First-principles data

LaCuP$_{2}$ in No. 119 / r2SCAN-L / average volume per atom: 19.4 Å³/atom